Q: What does DFT-HSE06 give for LaRuMnSi2 (F222) (remark: doubtful: it includes the strain energy of another functional's geometry)?
A: The energy relative to the ordered I-4m2 structure is 15.50 meV atom⁻¹.

Q: What does DFT-HSE06 give for CaAgZnSi2 (F222) (F222 ordered phase) (remark: doubtful: it includes the strain energy of another functional's geometry)?
A: The energy relative to the ordered I-4m2 structure is -0.740 meV atom⁻¹.

Task: estimate the DFT-PBEsol result for In2Ga2BAs5 (Imm2) (Imm2 ordering, 20% unlike pairs) (remark: doubtful: it relaxed to a cell whose proportions differ from the given one's by over 8%).
Answer: energy relative to the ordered I-4m2 structure -2.458 meV atom⁻¹

Q: What does DFT-HSE06 give for BaFeCoP2 (F222) (remark: doubtful: it includes the strain energy of another functional's geometry)?
A: The energy relative to the ordered I-4m2 structure is 1.708 meV atom⁻¹.

Task: estimate the PET-MAD-S 1.6 (machine-learned potential) result for CsLiCdSe2 (P2/c).
Answer: energy relative to the ordered I-4m2 structure 9.087 meV atom⁻¹

Task: estimate the optB88-vdW result for BaZnGa2Ge (C2) (remark: doubtful: it includes the strain energy of another functional's geometry).
Answer: energy relative to the ordered I-4m2 structure -10.15 meV atom⁻¹

Task: estimate the DFT-r2SCAN result for Sc4SiPS2 (Cmme) (remark: doubtful: it includes the strain energy of another functional's geometry).
Answer: energy relative to the ordered I-4m2 structure 2.618 meV atom⁻¹

Task: estimate the DFT-HSE06 result for CsKCuBrCl6 (P4/nmm).
Answer: energy relative to the ordered I-4m2 structure -2.780 meV atom⁻¹

Task: estimate the SG4 result for SrAu2ZnSn (C2) (remark: doubtful: it includes the strain energy of another functional's geometry).
Answer: energy relative to the ordered I-4m2 structure 8.059 meV atom⁻¹